compound & system & theory & remark & result \\
\hline
amorphous Al$_{2}$O$_{3}$ with 7.2 OH per 100 Å² of surface & reaction O-H* + SiMe3(NMe2) → O-SiMe3* + HNMe2 (SiMe3(NMe2) = (dimethylamino)trimethylsilane), cell footprint 1.11 nm², gas pressure set to 10 Pa & transition-state theory on optB88-vdW//r²SCAN+rVV10 & r2SCAN+rVV10 missed its lab check on sticking probabilities; a higher saddle may lie on the way; one patch of a glass that a learned potential made; the saddle may be that of another motion; the slab has a lower form & Arrhenius activation energy of the reaction from the adsorbed state at 250 °C 0.77 eV; log k (base 10, k in s⁻¹) for the surface reaction from the adsorbed state at 250 °C 5.7; log10 of the reactive sticking probability at 250 °C -3.8 \\
amorphous SiO$_{2}$ with 4.1 OH per 100 Å² of surface & reaction [C2H2N3]* + Hf(NMe2)4 → NMe2* + [C2H2N3]Hf(NMe2)3 (Hf(NMe2)4 = tetrakis(dimethylamido)hafnium) at a full inhibitor layer of 1,2,4-triazole (bound by triazole + OH* → C2H2N3* + H2O; 3.4 per nm²), cell footprint 1.45 nm², gas pressure set to 10 Pa & transition-state theory on optB88-vdW//r²SCAN+rVV10 & not checked against measurements; from a constrained structure, not a true saddle; one patch of a glass that a learned potential made; the slab has a lower form; with estimated vibrations & Arrhenius activation energy of the reaction from the adsorbed state at 250 °C 0.87 eV; log k (base 10, k in s⁻¹) for the surface reaction from the adsorbed state at 250 °C 4.7; base-10 logarithm of the reverse rate coefficient in s⁻¹ at 250 °C -2.2; log10 of the reactive sticking probability at 250 °C -5.5 \\
amorphous HfO$_{2}$ with 6.7 OH per 100 Å² of surface & reaction O-H* + Ru(EtCp)2 → O-Ru(EtCp)* + EtCpH (Ru(EtCp)2 = bis(ethylcyclopentadienyl)ruthenium) at a full inhibitor layer of butanethiol (bound by BuSH + OH* → C4H9S* + H2O; 3.3 per nm²), cell footprint 1.19 nm², gas pressure set to 10 Pa & transition-state theory on r²SCAN+rVV10 & not checked against measurements; from a constrained structure, not a true saddle; one patch of a glass that a learned potential made; with estimated vibrations & Arrhenius activation energy of the reaction from the adsorbed state at 250 °C 1.66 eV; log10 of the attempt frequency for reaction from the adsorbed state in s⁻¹ at 250 °C 12.5; log k (base 10, k in s⁻¹) for the surface reaction from the adsorbed state at 250 °C -3.6; base-10 logarithm of the reverse rate coefficient in s⁻¹ at 250 °C 9.7; log10 of the reactive sticking probability at 250 °C -15.1 \\
clean Cu(111) surface & reaction SiMe3Cl → C3H8ClSi* + H* (by C-H scission; SiMe3Cl = chlorotrimethylsilane), cell footprint 0.88 nm², gas pressure set to 10 Pa & transition-state theory on r²SCAN+rVV10 & this method missed its lab check on sticking probabilities & Arrhenius activation energy of the reaction from the adsorbed state at 250 °C 1.21 eV; log10 of the attempt frequency for reaction from the adsorbed state in s⁻¹ at 250 °C 12.1; log k (base 10, k in s⁻¹) for the surface reaction from the adsorbed state at 250 °C 0.5; base-10 logarithm of the reverse rate coefficient in s⁻¹ at 250 °C 3.6; log10 of the reactive sticking probability at 250 °C -10.5 \\
bare cubic TaN(100), distorted & reaction MoO2Cl2 → MoO2Cl* + Cl*, cell footprint 1.54 nm², gas pressure set to 10 Pa & transition-state theory on rev-vdW-DF2//r²SCAN+rVV10 & this method missed its lab check on sticking probabilities; a higher saddle may lie on the way; a structure isn't fully relaxed; its electronic state is in doubt; the ideal slab's distortion is peculiar to this cell; the saddle may be that of another motion & Arrhenius activation energy of the reaction from the adsorbed state at 250 °C 0.90 eV; log k (base 10, k in s⁻¹) for the surface reaction from the adsorbed state at 250 °C 4.1; log10 of forward reaction events per site per second at 250 °C, disregarding the reverse reaction 3.8 \\
bare W(110) & reaction Zr(NMe2)4 → C8H23N4Zr* + H* (by C-H scission; Zr(NMe2)4 = tetrakis(dimethylamido)zirconium) at a full inhibitor layer of aniline (bound by aniline → C6H6N* + ½ H2; 2.0 per nm²), 1.48 nm² cell, gas at 10 Pa & transition-state theory on optB88-vdW//r²SCAN+rVV10 & not checked against measurements; its electronic state is in doubt; with estimated vibrations & Arrhenius activation energy of the reaction from the adsorbed state at 250 °C 0.44 eV; log k (base 10, k in s⁻¹) for the surface reaction from the adsorbed state at 250 °C 3.7 \\
β-Si3N4(0001) with 6.0 OH and 6.0 NH per nm² & reaction O-H* + Hf(OtBu)4 → O-Hf(OtBu)3* + tBuOH (Hf(OtBu)4 = tetrakis(tert-butoxo)hafnium), 1.50 nm² cell, gas at 10 Pa & transition-state theory on ωB97M-V//r²SCAN+rVV10 & r2SCAN+rVV10 missed its lab check on sticking probabilities; the slab has a lower form & Arrhenius activation energy of the reaction from the adsorbed state at 250 °C 0.29 eV; log k (base 10, k in s⁻¹) for the surface reaction from the adsorbed state at 250 °C 7.9; base-10 logarithm of the reverse rate coefficient in s⁻¹ at 250 °C 3.3; log10 of the reactive sticking probability at 250 °C -2.8 \\
bare Ru(0001) & reaction Hf(NEtMe)4 → C12H31HfN4* + H* (by C-H scission; Hf(NEtMe)4 = tetrakis(ethylmethylamido)hafnium) at a full inhibitor layer of acetic acid (bound by AcOH → C2H3O2* + ½ H2; 7.6 per nm²), less one molecule per cell,, 1.57 nm² cell, gas at 10 Pa & transition-state theory on rev-vdW-DF2//r²SCAN+rVV10 & not checked against measurements; with estimated vibrations & Arrhenius activation energy of the reaction from the adsorbed state at 250 °C 1.07 eV; log k (base 10, k in s⁻¹) for the surface reaction from the adsorbed state at 250 °C -0.5; base-10 logarithm of the reverse rate coefficient in s⁻¹ at 250 °C 12.1; log10 of the reactive sticking probability at 250 °C -16.3 \\
pristine TiN(100) & reaction Ru(dmbd)(CO)3 → Ru(dmbd)(CO)2* + CO* (Ru(dmbd)(CO)3 = tricarbonyl(2,3-dimethylbutadiene)ruthenium) at a full inhibitor layer of aniline (bound by aniline → C6H6N* + ½ H2; 4.5 per nm²), cell footprint 1.78 nm², gas pressure set to 10 Pa & transition-state theory on r²SCAN+rVV10 & not checked against measurements; from a constrained structure, not a true saddle; its electronic state is in doubt; the inhibitors move aside, over an unknown barrier; with estimated vibrations & Arrhenius activation energy of the reaction from the adsorbed state at 250 °C 3.76 eV; log10 of the attempt frequency for reaction from the adsorbed state in s⁻¹ at 250 °C 11.8; log k (base 10, k in s⁻¹) for the surface reaction from the adsorbed state at 250 °C -24.4; log10 of the reactive sticking probability at 250 °C -39.7 \\
hydroxylated monoclinic ZrO2(-111), with 4.5 bridging OH per nm² & reaction O-[C4H12NSi]* + Zr(NMe2)4 → O-Zr(NMe2)3* + [C4H12NSi]NMe2* (Zr(NMe2)4 = tetrakis(dimethylamido)zirconium) at a full inhibitor layer of bis(dimethylamino)dimethylsilane (bound by SiMe2(NMe2)2 + H* → SiC4H12N* + C2H7N; 2.3 per nm²), 1.33 nm² cell, gas at 10 Pa & transition-state theory on optB88-vdW//r²SCAN+rVV10 & not checked against measurements; from a constrained structure, not a true saddle; the reference layer relaxed to a lower form; with estimated vibrations & Arrhenius activation energy of the reaction from the adsorbed state at 250 °C 3.99 eV; log k (base 10, k in s⁻¹) for the surface reaction from the adsorbed state at 250 °C -31.6; log10 of the reactive sticking probability at 250 °C -43.8 \\
Cu$_{2}$O(100) model of the Cu native oxide, with 5.6 bridging OH sites per nm² & reaction pyridine → C5H4N* + H* (by C-H scission), cell footprint 1.43 nm², gas pressure set to 10 Pa & transition-state theory on r²SCAN+rVV10 & this method missed its lab check on sticking probabilities & Arrhenius activation energy of the reaction from the adsorbed state at 250 °C 1.48 eV; log10 of the attempt frequency for reaction from the adsorbed state in s⁻¹ at 250 °C 12.7; log k (base 10, k in s⁻¹) for the surface reaction from the adsorbed state at 250 °C -1.5; base-10 logarithm of the reverse rate coefficient in s⁻¹ at 250 °C 1.6; log10 of forward reaction events per site per second at 250 °C, disregarding the reverse reaction -7.0 \\
bare (001) face of TiSi$_{2}$ in the C54 structure (Strukturbericht notation) & reaction HfCp2Me2 → C12H15Hf* + H* (by C-H scission; HfCp2Me2 = bis(cyclopentadienyl)dimethylhafnium), cell footprint 1.57 nm², gas pressure set to 10 Pa & transition-state theory on optB88-vdW//r²SCAN+rVV10 & r2SCAN+rVV10 missed its lab check on sticking probabilities; a lower, reacted state exists; the slab has a lower form & Arrhenius activation energy of the reaction from the adsorbed state at 250 °C 0.47 eV; log k (base 10, k in s⁻¹) for the surface reaction from the adsorbed state at 250 °C 7.5; log10 of the reactive sticking probability at 250 °C 0.0 \\
bare Mo(110) & reaction MoO2Cl2 → MoOCl2* + O* at a full inhibitor layer of aniline (bound by aniline → C6H6N* + ½ H2; 2.6 per nm²), 1.54 nm² cell, gas at 10 Pa & transition-state theory on r²SCAN+rVV10 & not checked against measurements; the adsorbed precursor is ionized, so this holds only at about one per cell; the inhibitors move aside, over an unknown barrier; with estimated vibrations & Arrhenius activation energy of the reaction from the adsorbed state at 400 °C 0.16 eV; log10 of the attempt frequency for reaction from the adsorbed state in s⁻¹ at 400 °C 11.5; log k (base 10, k in s⁻¹) for the surface reaction from the adsorbed state at 400 °C 10.3; log10 of forward reaction events per site per second at 400 °C, disregarding the reverse reaction 4.1 \\